{"compound": "Sc₄Hf₂AlInC₂", "space_group": "I4/mmm", "method": "DFT-PBEsol", "speed of sound (longitudinal, polycrystalline) [km s⁻¹]": 6.181, "polycrystalline transverse sound velocity [km s⁻¹]": 3.833, "Debye temperature from elastic constants [K]": 482.2}
{"compound": "Ba₂ZrNbO₆ (barium zirconium niobium oxide)", "space_group": "Fm3̄m", "method": "SevenNet-0 (machine-learned potential)", "speed of sound (longitudinal, polycrystalline) [km s⁻¹]": 6.306, "polycrystalline transverse sound velocity [km s⁻¹]": 3.437, "Debye temperature from elastic constants [K]": 464.3}